{"formula": "Pd₅Ge₃", "sg": "C2/c", "case": "(021) surface", "xc": "DFT (r2SCAN)", "surface energy [J/m²]": 1.03}
{"formula": "Cs₁₅NaPd₈I₁₆Cl₃₂", "sg": "C2", "case": "(100) surface", "xc": "DFT (r2SCAN)", "surface energy [J/m²]": 0.21}
{"formula": "La₃CTe", "sg": "Pnma", "case": "(102) surface", "xc": "DFT-PBEsol", "surface energy [J/m²]": 0.66}
{"formula": "Ti₇CuAl₄", "sg": "Pm", "case": "(101) surface", "xc": "DFT (r2SCAN)", "surface energy [J/m²]": 1.89}
{"formula": "Mn₂Fe₃", "sg": "C2/c", "case": "(112) surface", "xc": "DFT (r2SCAN)", "surface energy [J/m²]": 1.93}
{"formula": "Ta2C", "sg": "P63mc", "case": "(10-12) surface", "xc": "DFT (r2SCAN)", "surface energy [J/m²]": 3.24}
{"formula": "Cu₃AuI₄", "sg": "P4̄3m", "case": "(311) surface", "xc": "r²SCAN+rVV10", "surface energy [J/m²]": 0.24}
{"formula": "BeAl₂SnN₄", "sg": "Pmn2₁", "case": "(120) surface", "xc": "DFT (r2SCAN)", "surface energy [J/m²]": 2.05}
{"formula": "pyrite-type MgSe₂", "case": "(100) surface", "xc": "DFT (r2SCAN)", "surface energy [J/m²]": 0.39}
{"formula": "Al₄W₃N₈", "sg": "P6₃/mmc", "case": "(202̄3) surface", "xc": "DFT (r2SCAN)", "surface energy [J/m²]": 2.25}
{"formula": "AgCdVO₄", "sg": "Pnma", "case": "(001) surface", "xc": "DFT (r2SCAN)", "surface energy [J/m²]": 0.71}
{"formula": "ordered In₁.₂₅Ga₀.₇₅O₃", "sg": "P6₃/mmc", "case": "(112̄0) surface", "xc": "DFT (r2SCAN)", "surface energy [J/m²]": 1.33}